| formula | space group | system | functional | remark | result | experimental value |
|---|---|---|---|---|---|---|
| rhombohedral FeLa<sub>2</sub>KO<sub>6</sub> | R-3, rhombohedral | - | TPSSh | - | net magnetization 0.3 μ_B/atom | - |
| SnSi7 | P-4m2 | -1.2% biaxial strain in the (001) plane | r²SCAN | - | frequency of the lowest Γ-point optical mode (negative values denote imaginary frequencies) 80.23 1/cm; Tr(κ<sub>L</sub>)/3 at 300 K 47.58 W m-1 K-1; κ<sub>lat</sub> ⊥ c at 300 K 56.64 W m-1 K-1; lattice thermal conductivity in the c direction at 300 K 29.46 W m-1 K-1; Tr(κ<sub>L</sub>)/3 at 300 K with zero isotopic mass variance 51.84 W m-1 K-1 | - |
| YHf2N3 | P-3m1 | - | mBEEF | - | formation energy from the elements -1.9 eV per atom | - |
| tetragonal Al<sub>3</sub>AgTi<sub>4</sub> | I4/mmm, tetragonal | in the Sc<sub>4</sub>AgAl<sub>3</sub> lattice | r2SCAN-L | - | near-Fermi-level density of states (DOS, window half-width ≈ 0.2 eV) 1.137 states/eV per atom | - |
| rhombohedral In<sub>4</sub>NP<sub>2</sub>As | R3m, rhombohedral | - | GGA-PBEsol | - | near-Fermi-level density of states (DOS, window half-width ≈ 0.2 eV) 0.085 states/eV per atom; isotropic shear modulus μ (Hill approximation) 27.94 GPa; isotropic Young's modulus in the Voigt–Reuss–Hill (VRH) scheme 73.98 GPa; C<sub>11</sub> 107.9 GPa; C<sub>12</sub> 49.38 GPa; C<sub>13</sub> 45.48 GPa | - |
| monoclinic ordered In<sub>0.25</sub>Ga<sub>0.75</sub>Sb | Pm, monoclinic | - | GGA-PBEsol | - | mean atomic volume 30 Å^3/atom | - |
| tetragonal In<sub>2</sub>AgCuS<sub>4</sub> | I-4, tetragonal | - | B1WC | - | calculated electronic band gap 1.1 eV | - |
| cubic InGaYLa | F-43m, cubic | - | DFT-LDA | - | calculated electronic band gap 0.0 eV | - |
| tetragonal IrTi<sub>2</sub>Si<sub>2</sub> | P4/mbm, tetragonal | - | r²SCAN | - | mean atomic volume 15 Å^3/atom | - |
| hexagonal ZnPd<sub>2</sub>Zr | P6<sub>3</sub>/mmc, hexagonal | - | GGA-PBEsol | - | C<sub>33</sub> 256.6 GPa; C<sub>44</sub> 39.87 GPa; isotropic Poisson ratio (VRH) 0.361; speed of sound (longitudinal, polycrystalline) 4.913 km s⁻¹; speed of sound (shear waves, polycrystal) 2.289 km s⁻¹; Debye temperature from elastic constants 300.9 K | - |
| monoclinic TaScSrBaO<sub>6</sub> | Cm, monoclinic | - | r²SCAN | - | electron band mass 0.65 m_e | - |
| monoclinic SnGe<sub>3</sub>STe<sub>3</sub> | Pm, monoclinic | - | r²SCAN | - | frequency of the lowest Γ-point optical mode (negative values denote imaginary frequencies) 53.95 1/cm | - |
| cubic AlCoIrHf | F-43m, cubic | - | optB86b-vdW+SOC | - | net magnetization 0.2 μ_B/atom | - |
| orthorhombic Sc<sub>3</sub>As<sub>2</sub>S | Immm, orthorhombic | - | rSCAN | doubtful: it includes the strain energy of another functional's geometry | formation energy from the elements -1.8 eV per atom | - |
| tetragonal Au<sub>3</sub>AsSe<sub>4</sub> | I-42m, tetragonal | - | r2SCAN+D4 | - | near-Fermi-level density of states (DOS, window half-width ≈ 0.4 eV) 0.419 states/eV per atom | - |
| trigonal Co<sub>2</sub>LaMgP<sub>2</sub> | P-3m1, trigonal | - | GGA-PBEsol | - | near-Fermi-level density of states (DOS, window half-width ≈ 0.2 eV) 0.590 states/eV per atom | - |
| orthorhombic TaCa<sub>3</sub>N<sub>3</sub> | Cmcm, orthorhombic | - | GGA-PBEsol | - | bulk modulus K 87 GPa | - |
| hexagonal AlAgB<sub>4</sub> | P6/mmm, hexagonal | - | GGA-PBEsol | doubtful: the cell is unstable against strain in DFT | C<sub>11</sub> 487.1 GPa; C<sub>12</sub> 108.2 GPa; C<sub>13</sub> 54.14 GPa; C<sub>33</sub> 285.1 GPa; C<sub>44</sub> -80.12 GPa | - |
| tetragonal CoHfGe<sub>2</sub> | P4/nmm, tetragonal | biaxially strained by +1.5% in the (110) plane | GGA-PBEsol | - | near-Fermi-level density of states (DOS, window half-width ≈ 0.2 eV) 0.532 states/eV per atom; strain energy E<sub>s</sub> 6.491 meV/atom; mean in-plane stress (negative in compression) 4.364 GPa | - |
| orthorhombic ordered In<sub>0.25</sub>Ga<sub>0.75</sub>N | Amm2, orthorhombic | biaxially strained by -1% in the (001) plane | GFN1-xTB (tight binding) | - | strain energy E<sub>s</sub> 1.082 meV/atom; mean in-plane stress (negative in compression) -1.301 GPa | - |
| rhombohedral NiPdBr<sub>6</sub> | R-3, rhombohedral | - | PBEsol+DMFT | not the ground state | largest long-lived d-shell local moment in the paramagnetic state 1.723 μ_B; largest equal-time local magnetic moment of any d shell 1.827 μ_B | - |
| hexagonal Ta<sub>4</sub>Sr<sub>2</sub>PbBa<sub>5</sub>O<sub>18</sub> | P-6, hexagonal | - | SevenNet-0 (machine-learned potential) | - | ω<sub>max</sub>(Γ) of the simulation cell 783.1 1/cm | - |
| Ba2Sr2Ca4Si3Ge | I4mm | - | HSE | - | calculated electronic band gap 0.7 eV | - |
| rhombohedral GeSb<sub>2</sub>Te<sub>4</sub> | R3m, rhombohedral | - | rVV10 | - | lattice constant a 4.320 Å; c 43.20 Å; volumetric mass density 5.897 g/cm3; average nearest-neighbor distance ⟨d<sub>NN</sub>⟩ 3.022 Å; shortest center-to-vertex distance in the Te coordination polyhedron 2.878 Å; maximum first-shell Te–neighbour separation r<sub>max</sub> 3.360 Å | GeSb2Te4 (stable, layered, R-3m): density = 6.467 g/cm³ (calculated from lattice parameters) |